Q: What does r2SCAN on HSE06 geometries give for Mg on B's site in h-BN (P63/mmc) (at the measured lattice, charge 0, spin 1/2, about C1 symmetry, nucleus: B with 3 N at 1.41 to 1.47 Å, 3.97 Å from the atom with the most spin)?
A: The ¹¹B quadrupolar coupling constant CQ is 3.66 MHz and the N↑ − N↓ in the atom's Voronoi cell is 0.007 electrons.

Q: What does HSE06 give for B on C's site next to Ge on Si's site in 4H-SiC (P63mc) (4H polytype, charge 0, spin 1/2, on the hexagonal site of Si and the quasi-cubic site of C, about C1 symmetry, nucleus: B with 3 Si at 1.91 to 1.98 Å and 1 Ge at 2.01 Å, part of the defect and with the most spin)?
A: The ¹¹B quadrupolar coupling constant CQ is 2.14 MHz, the asymmetry of the EFG tensor is 0.32, the N↑ − N↓ in the atom's Voronoi cell is 0.310 electrons, the atomic s spin population ρs (PAW sphere) is 0.009 electrons and the net p-electron spin within the atom's projector augmented-wave sphere is 0.178 electrons.